Task: estimate the PBEsol on HSE06 geometries result for the nickel-boron pair (Ni$_{i}$–B$_{Si}$) in c-silicon (charge 0, spin 1/2, about Cs symmetry, nucleus: Si with 1 B at 2.17 Å, 3 Si at 2.38 to 2.42 Å and 1 Ni at 2.54 Å, 2.54 Å from the atom with the most spin) (remark: another electronic state than HSE06's).
Answer: spin density integrated over the atom's Voronoi cell 0.014 electrons

Task: estimate the harmonic transition-state theory on r2SCAN+rVV10//rev-vdW-DF2 result for the reaction WO2Cl2* → WO2Cl* + Cl* on Si-terminated tetragonal WSi2(112) precovered with 4.0 N(CH3)2 per nm² (1.24 nm² cell) (remark: the same calculation in rev-vdW-DF2 missed its lab check on clean surfaces' barriers; the saddle has no imaginary mode on a rigid slab; the surface itself rearranges; the layer rearranges into a higher form than its reference, and a lower one may exist; any barrier to entering the layer is left out; may be too fast, as any rise to the separated fragments isn't counted).
Answer: log₁₀ of the reaction probability per gas-surface collision at 300 °C, without blocking by the layer 0.0

Q: What does r2SCAN+rVV10 give for one Cs atom on free-standing monolayer 1H-MoTe2 with two Te vacancies, one in each face and as close as they can be (at the transition state for passing through)?
A: The sheet deformation energy is 2.30 eV.

Q: What does DFT-PBEsol give for platinum atoms randomly occupying copper lattice sites in copper (space group Fm$\bar{3}$m) (12.0 defects per 100 lattice sites)?
A: The typical Pt–Pt nearest-neighbor distance is 2.68 angstrom, the typical nearest-neighbor distance from Pt to Cu is 2.54 angstrom and the typical Cu–Cu nearest-neighbor distance is 2.50 angstrom.